Computed values

hybrid DFT (HSE06) run on BaNi₂P₂ (I4/mmm), (001) in-plane biaxial strain of +2.4% (remark: without LO-TO splitting) finished: ω_max(Γ) = 324 cm⁻¹
r2SCAN+rVV10 run on Hf2PdAg (Fm-3m) finished: E_form = -0.22 eV atom⁻¹
mBJ run on ZnGeAs₂ (I-42d), cell parameters taken from ZnGeP₂ finished: calculated smallest valence-to-conduction band gap at the same k-point = 1.492 eV [observed: unstrained ZnGeAs2 (chalcopyrite, I-42d): band gap = 1.15 eV (at Γ)]
DFT (r2SCAN) run on Rb2K2AuICl2 (P2/m) finished: directionally averaged hole effective mass (harmonic mean) = 1.742 m_0, Γ-point frequency of the computational cell's topmost phonon branch = 137.9 cm⁻¹, alloy formation enthalpy from the P2/m parent compounds Rb₄AuICl₂ and K₄AuICl₂ = 10.65 meV per atom